crystal  space group  system  theory  remark  result
MoNi5  F-43m, no. 216  point defect W_Mo, 1 out of 4  WC  -  density of states within about 0.4 eV of the Fermi level 0.963 states/eV per atom
ZrS2Br2  P-1, no. 2  -  PET-OMAD-S+D3(BJ) (machine-learned potential)  -  lowest optical phonon at the zone centre (negative if imaginary) 71.22 cm⁻¹
SrCuInSe3  P21/m  neutral Cu vacancy, 24-atom cell, from the pure elements  GGA-PBEsol  -  formation energy 0.52 eV
W2SO5  P4mm, no. 99  -  r2SCAN meta-GGA  doubtful  mean electron effective mass 0.31 electron masses